At the r2SCAN on HSE06 geometries level, a B substitutional on Si in 3C-SiC (F-43m) (3C structure, defect charge 0, electron spin 1/2, nearly C3v-symmetric) shows a net unpaired spin on all boron atoms combined of 0.02 electrons, a net unpaired spin on all carbon atoms combined of 0.93 electrons and a net unpaired spin on all silicon atoms combined of 0.05 electrons.
According to DD-PBE0 on HSE06 geometries, a native N interstitial in BN (F-43m) (charge state +1, spin state S = 1, symmetry close to D2d) has a net unpaired spin on all boron atoms combined of 0.20 electrons and a net unpaired spin on all nitrogen atoms combined of 1.80 electrons.